Computed values

| formula | system | method | remark | quadrupole coupling C_Q of ¹⁷O [MHz] |
|---|---|---|---|---|
| InGaZnO4 (amorphous, low density, 4.75 g/cm³) | O atom (bonded to 1 In, 1 Ga and 1 Zn; 2.93 Å from the defect) at an O vacancy holding one H (charge -1; as H on metal; the missing O was bonded to 2 In, 1 Ga and 1 Zn; nearest metals Zn at 2.1 Å, Ga at 2.2 Å, In at 2.6 Å, Ga at 3.2 Å and In at 3.2 Å) | HSE06 on r2SCAN geometries | such values missed their lab check; a learned potential made the glass; it may ionize in a larger cell; metals trap two of the electrons, and in HSE06 such forms are almost never as stable as charge +1; includes a lasting rearrangement of the glass | 4.42 |